formula & case & functional & remark & result \\
\hline
SiOCH model surface of methylated a-SiO2 (2.8 Si-CH3/nm², 1.4 OH/nm²) & tricarbonyl(trimethylenemethane)ruthenium adsorbed on a full inhibitor layer of 1,3-diisopropylimidazol-2-ylidene (bound by IiPr + H* → C9H17N2*; 0.7 per nm²), 1.45 nm² supercell & rev-vdW-DF2//r²SCAN+rVV10 & not checked against measurements; one patch of a glass that a learned potential made; the slab may have a lower form & adsorption energy for molecular (undissociated) adsorption, negative if favorable -0.51 eV \\
bare (100) face of TiN & MoCl5 adsorbed on a full inhibitor layer of phenylphosphonic acid (bound by PhPO3H2 → PC6H6O3* + ½ H2; 4.5 per nm²), less one molecule per cell,, 1.78 nm² supercell & r²SCAN+rVV10 & the adsorbed precursor is ionized, so this holds only at about one per cell & closest approach of the molecule's Cl to any inhibitor H atom 2.51 angstrom; z-position of the precursor Mo relative to the top heavy atom of the undisturbed layer 1.8 angstrom; net QTAIM (Bader) charge of the adsorbed species -0.86 e \\
hydroxylated monoclinic HfO2(-111), with 2.3 terminal OH and 2.3 bridging OH per nm² & reaction O-[C3H9Si]* + Ru(EtCp)2 → O-Ru(EtCp)* + [C3H9Si]EtCp (Ru(EtCp)2 = bis(ethylcyclopentadienyl)ruthenium) at a full inhibitor layer of (dimethylamino)trimethylsilane (bound by SiMe3(NMe2) + H* → SiC3H9* + C2H7N; 3.1 per nm²), 1.31 nm² cell & optB88-vdW//r²SCAN+rVV10 & not checked against measurements; crowded by its periodic images; from a constrained structure, not a true saddle & surface reaction barrier starting from the adsorbed state 6.00 eV \\
H-terminated Si(110) (one H per top-layer Si atom) & reaction Si-H* + MoO2Cl2 → Si-MoO2Cl* + HCl, 10 Pa gas pressure, 1.25 nm² cell & transition-state theory on HSE06-D3(BJ)//r²SCAN+rVV10 & r2SCAN+rVV10 missed its lab check on sticking probabilities; a higher saddle may lie on the way; a spin crossing wasn't calculated; an unconfirmed saddle; from a constrained structure, not a true saddle; the product isn't quite the equation's & log10 of net reaction events per site per second at 150 °C, disregarding competing reactions -13.4; log10 of net reaction events per site per second at 250 °C, disregarding competing reactions -10.8; log10 of net reaction events per site per second at 350 °C, disregarding competing reactions -9.1; log10 of net reaction events per site per second at 450 °C, disregarding competing reactions -7.7 \\
bare W(110) surface & reaction Hf(NMe2)4 → C8H23HfN4* + H* (by C-H scission; Hf(NMe2)4 = tetrakis(dimethylamido)hafnium) at a full inhibitor layer of pinacolborane (bound by HBpin → BC6H12O2* + ½ H2; 2.7 per nm²), less one molecule per cell,, 1.48 nm² supercell & optB88-vdW//r²SCAN+rVV10 & not checked against measurements & apparent barrier (transition state vs. separated reactants) -0.53 eV; surface reaction barrier starting from the adsorbed state 0.85 eV; change in transition-state energy due to the inhibitor (inhibited − uninhibited, most favorable site on each) 2.40 eV \\
bare WC(0001), W-terminated & reaction Hf(NMe2)4 → C8H23HfN4* + H* (by C-H scission; Hf(NMe2)4 = tetrakis(dimethylamido)hafnium) at a full inhibitor layer of aniline (bound by aniline → C6H6N* + ½ H2; 3.4 per nm²), less one molecule per cell,, 10 Pa gas pressure, 0.88 nm² cell & transition-state theory on rev-vdW-DF2//r²SCAN+rVV10 & not checked against measurements; crowded by its periodic images; the layer has a lower form; with estimated vibrations & Ea(from adsorbed state, 250 °C) in the Arrhenius rate law 0.24 eV; log10 of the surface reaction rate constant relative to the adsorbed state, k in s⁻¹, T = 250 °C 6.0 \\
bare Ru(0001) & reaction C7H18NSi* + H2 → SiMe3(NEt2) + H* at a full inhibitor layer of (diethylamino)trimethylsilane (bound by SiMe3(NEt2) → SiC7H18N* + ½ H2; 1.9 per nm²), 1.57 nm² cell, gas at 10 Pa & transition-state theory on r²SCAN+rVV10 & this method missed its lab check on layers' densities and losses; includes a rearrangement of the surface; other bonds change too; the adsorbed molecule has a nearly broken bond; the loss may only thin the layer; the saddle covers only part of the step & log10 of net reaction events per site per second at 150 °C, disregarding competing reactions 2.3; log10 of net reaction events per site per second at 250 °C, disregarding competing reactions 3.6; log10 of net reaction events per site per second at 350 °C, disregarding competing reactions 3.6; log10 of net reaction events per site per second at 450 °C, disregarding competing reactions 3.5 \\
bare Cu(111) surface & (benzene)(1,3-cyclohexadiene)ruthenium adsorbed on a full inhibitor layer of butanethiol (bound by BuSH → C4H9S* + ½ H2; 6.1 per nm²), less one molecule per cell,, 1.48 nm² supercell & r²SCAN+rVV10 & - & nearest molecule-to-inhibitor H-H distance 2.16 angstrom; z-position of the precursor Ru relative to the top heavy atom of the undisturbed layer 2.5 angstrom; net QTAIM (Bader) charge of the adsorbed species 0.02 e \\
a-Si3N4 surface bearing 4.3 NH2 groups and 4.3 NH groups per nm² & bis(ethylcyclopentadienyl)ruthenium adsorbed on a full inhibitor layer of (3-aminopropyl)triethoxysilane (bound by APTES → SiC9H22NO3* + H*; 1.7 per nm²), 10 Pa gas pressure, 1.16 nm² cell & transition-state theory on optB88-vdW//r²SCAN+rVV10 & not checked against measurements; one patch of a glass that a learned potential made; the reference layer relaxed to a lower form; the slab has a lower form; with estimated vibrations & log10 of the equilibrium fractional coverage by the intact molecule at 250 °C, ignoring reactions -3.8 \\
bare c-TaN(100) (distorted) & HfCl4 adsorbed on a full inhibitor layer of (dimethylamino)trimethylsilane (bound by SiMe3(NMe2) → SiC5H14N* + ½ H2; 1.9 per nm²), less one molecule per cell,, 1.54 nm² supercell & transition-state theory on r²SCAN+rVV10 & not checked against measurements; its electronic state is in doubt; the ideal slab's distortion is peculiar to this cell; with estimated vibrations & Arrhenius activation energy for molecular desorption (250 °C) 3.15 eV; log10 of the prefactor of molecular desorption in s⁻¹ at 250 °C 18.0; lg(k_des/s⁻¹), molecular desorption, T = 150 °C -19.6; lg(k_des/s⁻¹), molecular desorption, T = 250 °C -12.4; lg(k_des/s⁻¹), molecular desorption, T = 350 °C -7.5 \\
amorphous MoO3 with 4.1 OH per nm² (a model of molybdenum's native oxide), carrying the product of O-H* + Ru(EtCp)2 → O-Ru(EtCp)* + EtCpH & reaction Ru(EtCp)* + H2 → RuH* + EtCpH, 1.46 nm² supercell & HSE06-D3(BJ)//r²SCAN+rVV10 & not checked against measurements; one patch of a glass that a learned potential made & energy of the separated products relative to the separated reactants 2.46 eV \\
AlN(0001), with NH2 on three in four of the top Al atoms and NH3 on the rest, carrying the product of RuCpEt(CO)2 → Ru(C5H5)Et(CO)* + CO & reaction Ru(C5H5)Et(CO)* + H2 → Ru(C5H5)Et(CO)(H2) (which leaves the surface, with the co-reactant's H-H bond parted), 10 Pa gas pressure, 1.00 nm² cell & transition-state theory on rev-vdW-DF2//r²SCAN+rVV10 & not checked against measurements; the polar slab has an unscreened field; the precursor's own reaction is doubtful & log10 of the surface reaction rate constant relative to the adsorbed state, k in s⁻¹, T = 250 °C 6.2 \\